SiP2O6F2 (P-3), +1.5% biaxial strain in the (0001) plane / MACE-MPA-0+D3(BJ) (machine-learned potential) / volume: 12.7 Å3/atom
Ti4Pd3Au (Pm) / PBEsol / volume: 15.5 Å3/atom
In7Te (Fm-3m), +0.75% uniaxial strain along [110] / HSE06 (remark: doubtful: the k-mesh, or the interpolation on it, may be too coarse) / volume: 28.2 Å3/atom
ordered Zr0.75Ti0.25Sb (P-3m1) / r2SCAN / volume: 24.2 Å3/atom
Au2CuPbS4 (I-42m) / HSE06 / volume: 22.6 Å3/atom
Hf5ZrC2P2 (Amm2) / PET-OMat-S (machine-learned potential) / volume: 16.1 Å3/atom
Hf3Ga3Al2 (Pmmm) / HSE06 / volume: 17.8 Å3/atom
Nb4W5 (P-3m1) / HSE06 / volume: 16.6 Å3/atom